Relaxed structures from a DFT study of an adlayer of CoCp on Co/Si-terminated CoSi2(110)

They can include metastable forms and reference structures, such as a clean host or a free molecule. Learned potentials proposed many of the starting structures, and made any amorphous part.

A slab (C30Co46H30Si80), relaxed in rev-vdW-DF2 with the first 72 atoms held:
186
Lattice="13.1029 0 0 -4.3676 12.3535 0 0 0 27.5" pbc="T T F"
Co 0 0 6
Co 6.551 0 6
Si 2.184 0.772 6
Si 8.735 0.772 6
Si 0 2.316 6
Si 6.551 2.316 6
Co 2.184 3.088 6
Co 8.735 3.088 6
Si 4.368 3.861 6
Si 10.919 3.861 6
Si 2.184 5.405 6
Si 8.735 5.405 6
Co -2.184 6.177 6
Co 4.368 6.177 6
Si 0 6.949 6
Si 6.551 6.949 6
Si -2.184 8.493 6
Si 4.368 8.493 6
Co 0 9.265 6
Co 6.552 9.265 6
Si 2.184 10.037 6
Si 8.735 10.037 6
Si 0 11.581 6
Si 6.551 11.581 6
Co 3.276 0 7.891
Co 9.827 0 7.891
Si 5.46 0.772 7.891
Si 12.011 0.772 7.891
Si 3.276 2.316 7.891
Si 9.827 2.316 7.891
Co -1.092 3.088 7.891
Co 5.459 3.088 7.891
Si 1.092 3.861 7.891
Si 7.643 3.861 7.891
Si -1.092 5.405 7.891
Si 5.46 5.405 7.891
Co 1.092 6.177 7.891
Co 7.643 6.177 7.891
Si 3.276 6.949 7.891
Si 9.827 6.949 7.891
Si 1.092 8.493 7.891
Si 7.643 8.493 7.891
Co -3.276 9.265 7.891
Co 3.276 9.265 7.891
Si -1.092 10.037 7.891
Si 5.46 10.037 7.891
Si -3.276 11.581 7.891
Si 3.276 11.581 7.891
Co 0 0 9.783
Co 6.551 0 9.783
Si 2.184 0.772 9.783
Si 8.735 0.772 9.783
Si 0 2.316 9.783
Si 6.551 2.316 9.783
Co 2.184 3.088 9.783
Co 8.735 3.088 9.783
Si 4.368 3.861 9.783
Si 10.919 3.861 9.783
Si 2.184 5.405 9.783
Si 8.735 5.405 9.783
Co -2.184 6.177 9.783
Co 4.368 6.177 9.783
Si 0 6.949 9.783
Si 6.551 6.949 9.783
Si -2.184 8.493 9.783
Si 4.368 8.493 9.783
Co 0 9.265 9.783
Co 6.552 9.265 9.783
Si 2.184 10.037 9.783
Si 8.735 10.037 9.783
Si 0 11.581 9.783
Si 6.551 11.581 9.783
Si -1.097 5.39 11.646
Co 9.784 0.026 11.667
Si 12.012 0.746 11.66
Si 5.489 0.757 11.705
Si 9.822 2.33 11.653
Si 3.252 2.354 11.702
Co -1.046 3.042 11.663
Si 1.123 3.823 11.703
Si 7.653 3.856 11.657
Si 5.418 5.432 11.716
Co 1.083 6.182 11.722
Co 7.605 6.212 11.676
Si 3.321 6.936 11.701
Si 9.837 6.924 11.654
Si 1.057 8.505 11.687
Si 7.623 8.516 11.669
Co -3.252 9.236 11.659
Co 3.298 9.257 11.743
Si -1.055 10.023 11.688
Si 5.482 10.036 11.669
Si -3.294 11.586 11.655
Si 3.238 11.617 11.702
Co -1.093 12.352 11.729
Co 5.458 3.102 11.759
Si 10.912 3.859 13.414
Si 8.778 5.356 13.382
Si 2.156 10.055 13.448
Si 8.704 10.079 13.395
Si 6.557 11.57 13.439
Si 2.189 0.825 13.502
Co 8.779 3.111 13.513
Si 2.196 5.412 13.456
Co 10.905 6.112 13.503
Si -2.177 8.53 13.505
Co 8.683 12.332 13.52
Co 6.557 0.02 13.629
Si 8.744 0.713 13.586
Si 6.543 2.288 13.584
Si -0.028 2.367 13.634
Co 2.163 3.083 13.625
Si 4.37 3.853 13.616
Co 4.4 6.199 13.638
Si 6.56 6.919 13.592
Si -0.015 6.979 13.58
Si 4.412 8.464 13.597
Co -0.033 9.25 13.595
Co 6.591 9.313 13.554
Si -0.016 11.605 13.574
Co 1.124 10.71 15.249
Co 0.966 1.159 15.305
Co 7.901 1.869 15.327
Co 3.159 4.745 15.275
Co -1.449 7.455 15.306
Co 5.786 8.037 15.408
H 8.975 7.214 15.61
H -2.42 10.965 15.816
H 10.449 4.984 15.96
H 8.245 9.178 16.012
H 7.999 11.365 16.011
H 8.154 4.577 16.064
H 3.129 9.019 16.087
H 10.363 2.958 16.162
H 1.09 6.364 16.24
C 9.879 7.146 16.201
C 10.675 5.967 16.348
H 6.023 10.699 16.348
C -2.918 11.796 16.311
C 8.772 12.021 16.384
C 9.362 2.724 16.516
C 8.204 3.567 16.46
C 7.324 8.858 16.484
C 2.351 9.664 16.477
H 0.915 3.713 16.561
C 1.895 5.718 16.571
H 0.614 8.287 16.563
H 3.371 11.647 16.59
C 1.803 4.306 16.746
H 3.615 7.118 16.722
C 1.008 9.278 16.722
C 6.158 9.668 16.666
C 2.472 11.063 16.738
C 3.236 6.113 16.822
C -2.584 8.2 16.934
C 2.097 0.539 16.969
C 7.109 2.84 17.026
H 3.171 0.663 17.064
C -0.179 0.894 17.083
C 8.976 1.49 17.123
H 6.084 3.188 17.11
C 3.102 3.825 17.115
H 7.729 6.728 17.13
C 7.054 7.573 17.061
H -2.95 9.216 17.054
C 0.276 10.433 17.127
C 1.18 11.54 17.133
C 3.987 4.947 17.158
C -1.304 6.298 17.157
H 9.629 0.643 17.323
H 11.959 1.343 17.307
H 3.385 2.794 17.295
H 5.28 0.214 17.36
H 5.05 4.916 17.376
C 5.205 8.89 17.383
H -0.78 10.474 17.375
C 1.09 1.411 17.464
C 7.598 1.581 17.46
H -0.53 5.608 17.479
C -1.418 7.662 17.534
C 5.76 7.614 17.624
H 4.247 9.239 17.749
H 7.037 0.834 18.003
H 1.251 2.299 18.062
H 5.291 6.819 18.191
H -0.74 8.192 18.194

A slab (C35Co47H35Si80), relaxed in rev-vdW-DF2 with the first 72 atoms held:
197
Lattice="13.1029 0 0 -4.3676 12.3535 0 0 0 27.5" pbc="T T F"
Co 0 0 6
Co 6.551 0 6
Si 2.184 0.772 6
Si 8.735 0.772 6
Si 0 2.316 6
Si 6.551 2.316 6
Co 2.184 3.088 6
Co 8.735 3.088 6
Si 4.368 3.861 6
Si 10.919 3.861 6
Si 2.184 5.405 6
Si 8.735 5.405 6
Co -2.184 6.177 6
Co 4.368 6.177 6
Si 0 6.949 6
Si 6.551 6.949 6
Si -2.184 8.493 6
Si 4.368 8.493 6
Co 0 9.265 6
Co 6.552 9.265 6
Si 2.184 10.037 6
Si 8.735 10.037 6
Si 0 11.581 6
Si 6.551 11.581 6
Co 3.276 0 7.891
Co 9.827 0 7.891
Si 5.46 0.772 7.891
Si 12.011 0.772 7.891
Si 3.276 2.316 7.891
Si 9.827 2.316 7.891
Co -1.092 3.088 7.891
Co 5.459 3.088 7.891
Si 1.092 3.861 7.891
Si 7.643 3.861 7.891
Si -1.092 5.405 7.891
Si 5.46 5.405 7.891
Co 1.092 6.177 7.891
Co 7.643 6.177 7.891
Si 3.276 6.949 7.891
Si 9.827 6.949 7.891
Si 1.092 8.493 7.891
Si 7.643 8.493 7.891
Co -3.276 9.265 7.891
Co 3.276 9.265 7.891
Si -1.092 10.037 7.891
Si 5.46 10.037 7.891
Si -3.276 11.581 7.891
Si 3.276 11.581 7.891
Co 0 0 9.783
Co 6.551 0 9.783
Si 2.184 0.772 9.783
Si 8.735 0.772 9.783
Si 0 2.316 9.783
Si 6.551 2.316 9.783
Co 2.184 3.088 9.783
Co 8.735 3.088 9.783
Si 4.368 3.861 9.783
Si 10.919 3.861 9.783
Si 2.184 5.405 9.783
Si 8.735 5.405 9.783
Co -2.184 6.177 9.783
Co 4.368 6.177 9.783
Si 0 6.949 9.783
Si 6.551 6.949 9.783
Si -2.184 8.493 9.783
Si 4.368 8.493 9.783
Co 0 9.265 9.783
Co 6.552 9.265 9.783
Si 2.184 10.037 9.783
Si 8.735 10.037 9.783
Si 0 11.581 9.783
Si 6.551 11.581 9.783
Si 12.065 0.74 11.645
Si 5.476 0.79 11.649
Co -1.078 12.338 11.641
Si 3.26 2.321 11.659
Si 9.771 2.353 11.655
Co 5.406 3.112 11.655
Co 11.974 3.051 11.697
Si 1.117 3.822 11.695
Si 7.62 3.878 11.652
Si -1.095 5.388 11.664
Si 5.456 5.433 11.741
Co 7.634 6.226 11.664
Si 3.335 6.886 11.729
Si 9.846 6.949 11.66
Si 1.069 8.51 11.693
Si 7.618 8.501 11.678
Co -3.247 9.264 11.684
Co 3.268 9.27 11.744
Si -1.054 10.003 11.682
Si 5.522 10.036 11.709
Si -3.276 11.593 11.65
Si 3.285 11.609 11.673
Co 9.893 0.006 11.772
Co 1.154 6.136 11.802
Si 2.136 0.762 13.418
Si 8.775 5.408 13.436
Si 4.453 8.407 13.366
Si 8.743 10.016 13.414
Co -0.007 0.031 13.532
Co 6.566 0.085 13.512
Si 8.661 0.816 13.513
Si 0.1 2.29 13.459
Si 6.568 2.411 13.488
Co 10.916 6.163 13.512
Si -0.012 6.999 13.476
Si -2.198 8.483 13.542
Si 2.097 10.108 13.53
Si -0.056 11.596 13.458
Co 2.227 3.024 13.567
Co 8.7 3.11 13.562
Si 10.902 3.943 13.566
Si 2.319 5.381 13.622
Co 6.605 9.218 13.609
Co -0.019 9.294 13.618
Co 10.89 1.633 13.713
Co 4.506 6.072 13.745
Si 6.599 11.494 13.685
Si 4.566 3.816 13.758
Si 6.637 6.87 13.801
Co 7.193 4.818 14.951
Co -1.117 7.603 15.285
Co 5.18 8.102 15.333
Co 8.069 10.703 15.324
Co 1.032 11.178 15.284
Co 3.074 4.252 15.441
H 11.786 0.848 15.556
H 5.241 1.54 15.595
H 2.429 8.071 15.65
H 3.709 10.463 15.596
H -2.259 10.772 15.565
C 10.907 1.431 15.873
H 1.878 1.789 15.992
H 9.757 5.081 16.038
H 1.102 6.238 16.039
C 4.027 9.579 16.139
C -3.175 10.718 16.147
H 5.08 12.082 16.1
C 5.299 0.627 16.176
H 8.615 2.641 16.168
C 3.345 8.318 16.178
H 9.535 8.515 16.17
H 0.461 4.064 16.26
C 8.725 4.886 16.302
C 8.119 3.589 16.352
H -1.314 5.013 16.359
H 3.135 0.093 16.458
H 7.499 0.34 16.466
C 9.863 0.641 16.521
C 2.211 2.695 16.481
C 0.211 6.672 16.47
C 9.247 9.505 16.497
C 7.734 5.858 16.641
C -1.063 6.035 16.614
C -0.189 12.206 16.616
C 2.123 12.331 16.623
H 0.683 0.507 16.667
H -1.046 3.162 16.731
C 6.759 3.763 16.742
C 1.452 3.89 16.652
H 7.863 6.937 16.661
C -3.919 11.803 16.716
C 11.233 2.469 16.838
H 6.037 2.97 16.881
C 6.521 5.154 16.903
C 0.089 8.017 16.924
H 0.881 8.753 16.923
C 4.108 7.453 17.015
C 5.182 9.482 16.953
C 3.47 2.897 17.119
H 5.573 5.614 17.119
C -1.967 6.997 17.142
H 5.861 10.303 17.124
H 4.245 2.159 17.243
H 3.856 6.426 17.215
C -1.259 8.216 17.329
C 8.133 9.844 17.3
C 0.313 11.095 17.338
C 1.731 11.163 17.343
C 2.246 4.806 17.405
H 10.095 6.825 17.394
C 8.079 11.26 17.429
C 5.236 8.167 17.498
C 3.485 4.188 17.684
H -1.705 9.126 17.712
C 9.593 1.174 17.763
H 1.94 5.779 17.769
H 7.462 9.13 17.755
H 2.401 10.458 17.827
H -0.285 10.357 17.853
C 10.457 2.312 17.964
H 7.335 11.841 17.97
H 5.985 7.772 18.182
H 4.285 4.596 18.294
H 8.858 0.806 18.48
H 10.5 2.921 18.867

A slab (C35Co47H35Si80), relaxed in rev-vdW-DF2 with the first 72 atoms held:
197
Lattice="13.1029 0 0 -4.3676 12.3535 0 0 0 27.5" pbc="T T F"
Co 0 0 6
Co 6.551 0 6
Si 2.184 0.772 6
Si 8.735 0.772 6
Si 0 2.316 6
Si 6.551 2.316 6
Co 2.184 3.088 6
Co 8.735 3.088 6
Si 4.368 3.861 6
Si 10.919 3.861 6
Si 2.184 5.405 6
Si 8.735 5.405 6
Co -2.184 6.177 6
Co 4.368 6.177 6
Si 0 6.949 6
Si 6.551 6.949 6
Si -2.184 8.493 6
Si 4.368 8.493 6
Co 0 9.265 6
Co 6.552 9.265 6
Si 2.184 10.037 6
Si 8.735 10.037 6
Si 0 11.581 6
Si 6.551 11.581 6
Co 3.276 0 7.891
Co 9.827 0 7.891
Si 5.46 0.772 7.891
Si 12.011 0.772 7.891
Si 3.276 2.316 7.891
Si 9.827 2.316 7.891
Co -1.092 3.088 7.891
Co 5.459 3.088 7.891
Si 1.092 3.861 7.891
Si 7.643 3.861 7.891
Si -1.092 5.405 7.891
Si 5.46 5.405 7.891
Co 1.092 6.177 7.891
Co 7.643 6.177 7.891
Si 3.276 6.949 7.891
Si 9.827 6.949 7.891
Si 1.092 8.493 7.891
Si 7.643 8.493 7.891
Co -3.276 9.265 7.891
Co 3.276 9.265 7.891
Si -1.092 10.037 7.891
Si 5.46 10.037 7.891
Si -3.276 11.581 7.891
Si 3.276 11.581 7.891
Co 0 0 9.783
Co 6.551 0 9.783
Si 2.184 0.772 9.783
Si 8.735 0.772 9.783
Si 0 2.316 9.783
Si 6.551 2.316 9.783
Co 2.184 3.088 9.783
Co 8.735 3.088 9.783
Si 4.368 3.861 9.783
Si 10.919 3.861 9.783
Si 2.184 5.405 9.783
Si 8.735 5.405 9.783
Co -2.184 6.177 9.783
Co 4.368 6.177 9.783
Si 0 6.949 9.783
Si 6.551 6.949 9.783
Si -2.184 8.493 9.783
Si 4.368 8.493 9.783
Co 0 9.265 9.783
Co 6.552 9.265 9.783
Si 2.184 10.037 9.783
Si 8.735 10.037 9.783
Si 0 11.581 9.783
Si 6.551 11.581 9.783
Si 12.064 0.738 11.646
Si -3.276 11.589 11.649
Co -1.075 12.334 11.643
Si 5.477 0.791 11.65
Si 3.26 2.318 11.656
Si 9.77 2.346 11.653
Co 11.972 3.048 11.694
Co 5.404 3.111 11.655
Si 1.113 3.824 11.691
Si 7.619 3.877 11.65
Si -1.098 5.388 11.663
Si 5.452 5.433 11.742
Co 7.631 6.226 11.665
Si 3.331 6.887 11.727
Si 9.843 6.949 11.658
Si 1.07 8.512 11.693
Si 7.619 8.501 11.68
Co -3.245 9.262 11.685
Co 3.271 9.27 11.742
Si -1.052 10.002 11.687
Si 5.525 10.032 11.712
Si 3.284 11.612 11.676
Co 9.893 0.001 11.78
Co 1.146 6.14 11.798
Si 2.135 0.762 13.409
Si 8.765 5.403 13.438
Si 4.452 8.407 13.368
Si 8.748 10.008 13.422
Co -0.003 0.028 13.53
Co 6.562 0.091 13.518
Si 8.661 0.812 13.525
Si 0.098 2.286 13.455
Si 6.564 2.414 13.496
Si 10.893 3.943 13.548
Co 10.907 6.164 13.508
Si -0.018 7.005 13.477
Si 2.108 10.103 13.521
Si -0.045 11.603 13.464
Co 2.223 3.025 13.558
Co 8.7 3.105 13.558
Si 2.307 5.385 13.612
Si -2.194 8.488 13.552
Co 6.608 9.21 13.617
Co -0.015 9.296 13.625
Co 10.889 1.635 13.714
Co 4.492 6.073 13.742
Si 6.607 11.486 13.687
Si 4.571 3.817 13.758
Si 6.629 6.855 13.801
Co 7.187 4.786 14.957
Co -1.129 7.575 15.295
Co 5.176 8.083 15.334
Co 8.095 10.716 15.331
Co 1.06 11.139 15.279
Co 3.066 4.254 15.421
H 11.771 0.855 15.545
H 3.707 10.435 15.578
H -2.237 10.84 15.586
H 2.425 8.052 15.688
H 5.725 1.482 15.805
C 10.894 1.433 15.877
H 1.875 1.782 15.957
H 9.771 4.987 16.007
H 1.095 6.192 16.017
C 4.03 9.563 16.135
H 5.069 12.085 16.073
H 3.299 0.332 16.245
H 8.546 2.597 16.231
H -1.32 4.948 16.234
C 3.349 8.304 16.2
H 9.599 8.555 16.193
C -3.151 10.766 16.169
C 5.544 0.537 16.303
H 0.458 4.033 16.316
C 8.736 4.84 16.285
C 2.225 2.681 16.447
C 8.088 3.568 16.392
C 9.852 0.634 16.515
C 0.194 6.604 16.452
C 9.291 9.541 16.515
C -0.103 12.282 16.524
C 7.785 5.859 16.603
C -1.078 5.954 16.551
H 7.949 6.934 16.584
H 0.665 0.545 16.684
C 1.465 3.864 16.666
C -3.92 11.838 16.73
H -1.052 3.146 16.765
C 6.746 3.805 16.799
C 2.171 12.018 16.827
H 3.235 12.211 16.811
C 11.225 2.454 16.858
C 6.554 5.207 16.907
C 5.196 9.48 16.936
C 3.51 2.888 17.028
H 6.002 3.047 16.995
C 4.121 7.453 17.042
C 0.059 7.922 16.975
H 0.847 8.658 17.015
H 4.301 2.159 17.086
H 5.626 5.706 17.12
C -1.99 6.881 17.126
H 5.882 10.3 17.082
C 0.116 11.044 17.183
H 3.87 6.43 17.266
C 8.16 9.861 17.304
C 2.276 4.777 17.402
H 10.072 6.696 17.365
C -1.288 8.086 17.392
C 1.515 10.881 17.376
C 8.081 11.276 17.433
C 5.256 8.174 17.5
H -0.668 10.375 17.5
C 3.533 4.169 17.62
H 7.494 9.134 17.749
C 9.586 1.146 17.767
H 1.969 5.743 17.785
H -1.74 8.957 17.853
H 2.014 10.053 17.873
C 10.453 2.279 17.983
H 7.322 11.844 17.966
H 4.352 4.576 18.204
H 6.012 7.789 18.18
H 8.858 0.767 18.485
H 10.502 2.871 18.897

A slab (C35Co47H35Si80), relaxed in rev-vdW-DF2 with the first 72 atoms held:
197
Lattice="13.1029 0 0 -4.3676 12.3535 0 0 0 27.5" pbc="T T F"
Co 0 0 6
Co 6.551 0 6
Si 2.184 0.772 6
Si 8.735 0.772 6
Si 0 2.316 6
Si 6.551 2.316 6
Co 2.184 3.088 6
Co 8.735 3.088 6
Si 4.368 3.861 6
Si 10.919 3.861 6
Si 2.184 5.405 6
Si 8.735 5.405 6
Co -2.184 6.177 6
Co 4.368 6.177 6
Si 0 6.949 6
Si 6.551 6.949 6
Si -2.184 8.493 6
Si 4.368 8.493 6
Co 0 9.265 6
Co 6.552 9.265 6
Si 2.184 10.037 6
Si 8.735 10.037 6
Si 0 11.581 6
Si 6.551 11.581 6
Co 3.276 0 7.891
Co 9.827 0 7.891
Si 5.46 0.772 7.891
Si 12.011 0.772 7.891
Si 3.276 2.316 7.891
Si 9.827 2.316 7.891
Co -1.092 3.088 7.891
Co 5.459 3.088 7.891
Si 1.092 3.861 7.891
Si 7.643 3.861 7.891
Si -1.092 5.405 7.891
Si 5.46 5.405 7.891
Co 1.092 6.177 7.891
Co 7.643 6.177 7.891
Si 3.276 6.949 7.891
Si 9.827 6.949 7.891
Si 1.092 8.493 7.891
Si 7.643 8.493 7.891
Co -3.276 9.265 7.891
Co 3.276 9.265 7.891
Si -1.092 10.037 7.891
Si 5.46 10.037 7.891
Si -3.276 11.581 7.891
Si 3.276 11.581 7.891
Co 0 0 9.783
Co 6.551 0 9.783
Si 2.184 0.772 9.783
Si 8.735 0.772 9.783
Si 0 2.316 9.783
Si 6.551 2.316 9.783
Co 2.184 3.088 9.783
Co 8.735 3.088 9.783
Si 4.368 3.861 9.783
Si 10.919 3.861 9.783
Si 2.184 5.405 9.783
Si 8.735 5.405 9.783
Co -2.184 6.177 9.783
Co 4.368 6.177 9.783
Si 0 6.949 9.783
Si 6.551 6.949 9.783
Si -2.184 8.493 9.783
Si 4.368 8.493 9.783
Co 0 9.265 9.783
Co 6.552 9.265 9.783
Si 2.184 10.037 9.783
Si 8.735 10.037 9.783
Si 0 11.581 9.783
Si 6.551 11.581 9.783
Si 12.073 0.772 11.602
Si 3.327 2.27 11.627
Si 9.846 2.343 11.6
Si 1.159 3.862 11.648
Si 5.45 5.382 11.621
Si 3.226 6.985 11.625
Co 3.223 9.284 11.616
Si -3.217 11.562 11.638
Co -1.026 12.315 11.614
Co 9.901 0.045 11.674
Co -1.046 3.07 11.748
Si 7.676 3.841 11.684
Si -1.165 5.403 11.716
Co 1.006 6.183 11.742
Co 7.638 6.201 11.67
Si 9.841 6.885 11.657
Si 1.015 8.496 11.722
Si 7.565 8.565 11.678
Si -1.094 10.012 11.713
Si 5.428 10.037 11.694
Si 3.308 11.607 11.655
Si 5.519 0.749 11.774
Co 5.451 3.107 11.818
Co 9.786 9.219 11.873
Co 0.066 0.067 13.437
Si 0.344 2.325 13.38
Co 4.303 6.178 13.441
Si 6.318 6.968 13.352
Si 2.257 0.728 13.47
Co 8.86 2.96 13.54
Co 2.44 3.131 13.517
Si 10.885 3.916 13.523
Si 2.155 5.418 13.461
Si 4.217 8.488 13.545
Si 2.082 10.005 13.451
Si 6.64 11.56 13.481
Si 8.835 0.687 13.584
Si 6.678 2.278 13.57
Co 10.759 6.133 13.6
Si -0.103 6.903 13.635
Co 8.485 7.602 13.624
Co -0.086 9.284 13.639
Si 0.037 11.591 13.598
Co 2.354 12.288 13.636
Si 8.5 5.231 13.694
Si -2.208 8.398 13.677
Si 8.712 10.172 13.653
Co 11.047 1.519 13.762
Co 6.344 9.349 13.765
Si 5.218 4.189 14.197
Co 3.734 10.314 14.957
Co 7.26 3.817 15.234
Co 3.303 4.717 15.21
Co -1.36 12.086 15.306
H 12.717 1.082 15.477
Co -1.028 7.707 15.508
C 8.743 8.227 15.545
C 8.576 9.719 15.549
H 6.331 0.107 15.637
C 7.478 7.606 15.572
H -0.605 3.777 15.744
C 6.448 8.628 15.708
C 7.089 9.892 15.66
C 11.814 1.607 15.84
H 2.03 2.266 15.806
H 7.303 6.566 15.824
H 1.017 6.078 15.898
H 9.632 7.723 15.877
H 3.369 7.363 15.97
H 6.651 10.812 16.021
C 2.636 11.664 15.999
H 4.666 1.807 16.066
H 9.513 2.303 16.063
H 5.466 8.42 16.12
H 1.27 9.875 16.072
H 9.198 10.325 16.219
C 2.465 1.403 16.297
C -1.048 2.973 16.334
H 9.636 4.944 16.329
C 1.925 5.691 16.33
C 2.235 10.312 16.305
H 8.952 0.374 16.434
C 3.876 1.159 16.442
C 8.706 2.921 16.436
C 3.175 6.379 16.384
C 3.982 11.828 16.478
C 8.771 4.34 16.59
H 7.051 1.484 16.942
C 7.425 2.496 16.884
C 2.093 4.401 16.902
C 1.753 0.356 16.956
C 11.255 0.906 17.003
C 4.13 5.492 16.953
C 3.324 9.68 16.976
H 0.674 0.28 17.066
H 1.307 3.667 17.055
H 5.182 5.712 17.094
C 4.378 10.62 17.093
H 6.697 12.194 17.062
C 7.541 4.78 17.163
C 0.192 7.748 17.235
H 1.273 7.742 17.234
C -0.616 8.908 17.208
H -0.265 9.925 17.163
C -0.349 12.309 17.195
C 6.708 3.642 17.313
C 3.455 4.268 17.275
H -0.377 5.571 17.346
C -0.672 6.612 17.291
C -2.009 7.086 17.331
C -1.973 8.505 17.287
H -2.829 9.166 17.32
H 10.207 6.47 17.438
H 3.321 8.687 17.412
H 7.315 5.782 17.515
C -1.655 11.825 17.5
H 0.586 11.863 17.52
C 11.634 3.066 17.639
H 5.327 10.433 17.587
H 3.871 3.388 17.753
H 5.723 3.628 17.754
C 11.154 1.774 18.06
H -1.881 10.945 18.093
H 11.642 3.956 18.267
H 10.79 1.532 19.059

A slab (C35Co47H35Si80), relaxed in rev-vdW-DF2 with the first 72 atoms held:
197
Lattice="13.1029 0 0 -4.3676 12.3535 0 0 0 27.5" pbc="T T F"
Co 0 0 6
Co 6.551 0 6
Si 2.184 0.772 6
Si 8.735 0.772 6
Si 0 2.316 6
Si 6.551 2.316 6
Co 2.184 3.088 6
Co 8.735 3.088 6
Si 4.368 3.861 6
Si 10.919 3.861 6
Si 2.184 5.405 6
Si 8.735 5.405 6
Co -2.184 6.177 6
Co 4.368 6.177 6
Si 0 6.949 6
Si 6.551 6.949 6
Si -2.184 8.493 6
Si 4.368 8.493 6
Co 0 9.265 6
Co 6.552 9.265 6
Si 2.184 10.037 6
Si 8.735 10.037 6
Si 0 11.581 6
Si 6.551 11.581 6
Co 3.276 0 7.891
Co 9.827 0 7.891
Si 5.46 0.772 7.891
Si 12.011 0.772 7.891
Si 3.276 2.316 7.891
Si 9.827 2.316 7.891
Co -1.092 3.088 7.891
Co 5.459 3.088 7.891
Si 1.092 3.861 7.891
Si 7.643 3.861 7.891
Si -1.092 5.405 7.891
Si 5.46 5.405 7.891
Co 1.092 6.177 7.891
Co 7.643 6.177 7.891
Si 3.276 6.949 7.891
Si 9.827 6.949 7.891
Si 1.092 8.493 7.891
Si 7.643 8.493 7.891
Co -3.276 9.265 7.891
Co 3.276 9.265 7.891
Si -1.092 10.037 7.891
Si 5.46 10.037 7.891
Si -3.276 11.581 7.891
Si 3.276 11.581 7.891
Co 0 0 9.783
Co 6.551 0 9.783
Si 2.184 0.772 9.783
Si 8.735 0.772 9.783
Si 0 2.316 9.783
Si 6.551 2.316 9.783
Co 2.184 3.088 9.783
Co 8.735 3.088 9.783
Si 4.368 3.861 9.783
Si 10.919 3.861 9.783
Si 2.184 5.405 9.783
Si 8.735 5.405 9.783
Co -2.184 6.177 9.783
Co 4.368 6.177 9.783
Si 0 6.949 9.783
Si 6.551 6.949 9.783
Si -2.184 8.493 9.783
Si 4.368 8.493 9.783
Co 0 9.265 9.783
Co 6.552 9.265 9.783
Si 2.184 10.037 9.783
Si 8.735 10.037 9.783
Si 0 11.581 9.783
Si 6.551 11.581 9.783
Si 11.952 0.752 11.643
Co 5.466 3.08 11.637
Co 1.123 6.212 11.622
Si 9.887 6.911 11.641
Co 5.399 12.317 11.613
Co 3.238 0.002 11.725
Si 5.456 0.782 11.674
Si 9.828 2.307 11.668
Si 3.259 2.366 11.692
Co -1.057 3.042 11.669
Si 1.097 3.881 11.659
Si 7.679 3.858 11.695
Si -1.085 5.382 11.657
Si 5.468 5.423 11.686
Si 3.321 6.919 11.727
Si 1.086 8.511 11.687
Si 7.608 8.544 11.651
Co 9.817 9.258 11.744
Si -1.086 10.015 11.672
Si 5.477 10.023 11.715
Si -3.351 11.602 11.696
Si 3.222 11.588 11.708
Co 7.639 6.254 11.757
Co 3.29 9.253 11.778
Si 2.056 0.877 13.352
Si 8.668 0.764 13.481
Si 6.594 2.369 13.548
Si 11.036 3.843 13.543
Si 4.337 3.878 13.456
Si 2.195 5.416 13.52
Si -0.023 6.902 13.46
Si 8.611 10.21 13.452
Si -0.016 11.582 13.516
Si 6.46 11.59 13.54
Co 6.506 0.061 13.561
Co 12.919 0.153 13.592
Co 8.87 3.081 13.612
Co 2.087 3.178 13.578
Si 8.657 5.296 13.572
Co 4.433 6.123 13.633
Co 10.91 6.08 13.574
Co 8.878 7.655 13.639
Si 4.353 8.427 13.581
Si -2.072 8.457 13.561
Co -0.012 9.229 13.553
Co 6.601 9.231 13.559
Si 2.134 10.083 13.58
Si -0.115 2.553 13.905
Si 6.624 6.618 13.943
Co 0.318 5.1 14.946
Co 10.293 0.944 15.025
Co 6.088 4.176 14.993
Co 1.258 1.342 15.267
Co 5.53 8.002 15.374
H 8.31 7.957 15.351
Co 0.966 10.842 15.366
H -1.895 11.219 15.378
C 9.345 7.669 15.705
H 3.932 1.05 15.881
H 3.655 3.266 15.984
H 1.553 7.344 15.972
H 4.148 10.211 15.966
H 6.833 10.437 16.019
C -2.216 12.064 15.979
H 9.49 3.496 16.051
H -1.174 7.182 16.117
H -3.028 9.757 16.077
H 7.814 1.33 16.233
C 2.94 0.873 16.275
H 5.841 1.708 16.329
C 9.761 2.48 16.326
C 4.637 3.602 16.305
C -0.461 6.394 16.332
C 0.971 6.483 16.276
C 8.876 1.352 16.446
H 8.929 5.554 16.359
C 9.994 8.739 16.438
H 2.494 8.927 16.406
C 6.255 9.618 16.438
C 5.794 2.781 16.49
H 4.369 5.824 16.52
C 4.822 9.524 16.461
H 11.972 2.619 16.612
C 5.006 4.95 16.604
C 9.366 6.522 16.594
C 11.07 2.032 16.665
H 2.541 4.95 16.739
C 1.494 5.212 16.665
H 8.862 11.44 16.656
C -3.453 12.185 16.674
C -0.801 5.083 16.781
H -0.165 8.633 16.809
C 1.825 9.686 16.766
C 9.643 0.248 16.903
C 6.861 3.628 16.916
H 11.293 4.721 16.933
C 0.418 9.532 16.922
C 10.988 0.662 17.027
C 0.397 4.37 16.996
C 6.385 4.957 16.958
C 2.152 11.051 17.051
H 3.126 11.51 17.059
C 2.192 1.685 17.173
H 7.853 3.32 17.209
H 6.994 5.816 17.199
C 4.486 8.349 17.216
C 6.774 8.528 17.194
H 4.924 11.616 17.165
H 0.48 3.348 17.331
C -0.109 10.774 17.335
H 11.781 0.028 17.39
C 0.952 1.04 17.428
H 7.819 8.35 17.426
C 0.945 11.718 17.388
H 3.507 7.976 17.491
H 2.526 2.612 17.632
H -1.143 10.957 17.598
H 5.221 0.396 17.713
C 5.686 7.773 17.679
C -2.764 8.275 17.696
C 9.945 6.899 17.793
H 0.188 1.392 18.114
H 5.745 6.919 18.345
H -2.295 8.854 18.491
H 10.088 6.264 18.668
